First-principles data

Crystal	Case	Functional	Remark	Result
otherwise clean Si(001)-2×1, with its top layer of Ge	reaction Si2H5* → SiH(SiH3)* + H* (decomposition of an adsorbed fragment; the group's H moves to a surface Ge atom that is two bonds from its site, and its Si atom bonds to a surface Ge atom that is two bonds from its site) at the two atoms of one dimer (Ge-Si2H5 and Ge-H), 2.36 nm² cell	r2SCAN+rVV10	not checked against measurements; the reference surface relaxed to a lower form	reaction energy for forming the product at the most favorable site found -0.21 eV
TiO2 (rutile, P4₂/mnm, clean (110) surface)	etch step *TiCl + HCl(g) → *TiCl-Cl + H (on 1 O) (HCl splitting its H-Cl bond; once the site has reacted with 1 HCl), 1.15 nm² surface cell	r2SCAN+rVV10	not checked against measurements; other bonds change too; sensitive to the slab's thickness	E(product) − E(separated reactants) -1.30 eV
cleavage of hydrogen from surface-bound CH3CHCH, with CH2CHCH and H both staying adsorbed, on Ni2Al3(10-11) terminated by aluminum	-	r2SCAN+rVV10//rev-vdW-DF2	not checked against measurements	reaction energy at infinite separation of the adsorbed species -0.36 eV
iodine transfer from adsorbed SiBr2I2 to the Si-terminated TiSi(210) surface (b < c < a setting) to form adsorbed SiBr2I	-	rev-vdW-DF2	not checked against measurements; an adsorbate has partly split	reaction energy at infinite separation of the adsorbed species -0.87 eV
Ge(111) with one H on each top Ge atom	etch step (*Ge)GeBr3 + H(g) → *Ge• + GeHBr3(g) (H• breaking the last Ge-Ge back bond), 1.25 nm² surface cell	rev-vdW-DF2//r2SCAN+rVV10	not checked against measurements	ΔE_rxn (separated reactants → separated products) -0.71 eV; reaction energy before product desorption, relative to the separated reactants -1.08 eV; desorption energy (E_des) of the gas-phase product 0.37 eV
amorphous SiO2 with 4.1 OH per nm²	reaction (O)2Zr(NMe2)2* + H2O → (O)2Zr(NMe2)(OH)* + HNMe2 (co-reactant's ligand exchange; following O-H* + Zr(NMe2)4 → O-Zr(NMe2)3* + HNMe2 and then O-H* + O-Zr(NMe2)3* → (O)2Zr(NMe2)2* + HNMe2; the grafted Zr is bonded to two O and one OH of the surface), 1.45 nm² cell	HSE06-D3(BJ)//r2SCAN+rVV10	not checked against measurements; one patch of a glass that a learned potential made	ΔE_rxn (separated reactants → separated products) -0.52 eV; ΔE_rxn (separated reactants → separated products, best site found) -0.60 eV; ΔE (separated reactants → adsorbed products, before desorption) -1.65 eV; desorption energy E_des of the gaseous product 1.13 eV
elementary step Mo(PF3)* → PF3* + Mo* on an Mo/N-terminated β-Mo2N(001) slab	-	RPBE//rev-vdW-DF2	this method puts whole depositions too far uphill	reaction energy at infinite separation of the adsorbed species 0.28 eV
amorphous Si52N56H16 (a model of Si-rich SiN:H at 13 at.% H concentration)	reaction Si-N + HCl → Si-Cl + H-N of one molecule with one Si-N bond, one scissile bond of 1.78 Å, chosen for a low-energy TS, Si under attack linked to 3 N and 1 Si, leaving-group N linked to 3 Si at 103° and 113° to the scissile bond	r2SCAN on r2SCAN+rVV10 geometries	the same calculation in r2SCAN+rVV10 missed its lab check on reaction energies; the glass is a bond-switching model; the attacked bond doesn't fully break	reaction energy ΔE referenced to the isolated molecule and the bare glass, negative if favorable -0.45 eV